Computed values

- Y₂Mn₂O₃S₂ (space group I4/mmm, #139): r²SCAN density 4.75 g/cm³, atomization energy per atom 5.77 eV atom⁻¹
- 1T-SnSe₂: r2SCAN+rVV10 bulk elastic modulus 33 GPa
- CoTiN₂(0001) surface (space group P3m1, #156): r²SCAN γ_surf 1.58 J m⁻²
- CoPaO₄ (space group I4₁/amd, #141): r²SCAN atomic volume 13.3 A^3/atom
- Li₂FeF₄ (space group C2, #5): r2SCAN+U density 2.93 g/cm³, energy relative to competing phases 131 meV atom⁻¹
- TaO (space group Pm3̄m, #221): r²SCAN bulk elastic modulus 283 GPa
- Tl2Cd3Te4 (space group Ibam): r2SCAN+rVV10 net spin moment 0.00 Bohr magnetons per atom
- Lu₂CdS₄ (space group I4̄2d, #122): r²SCAN net spin moment 0.00 Bohr magnetons per atom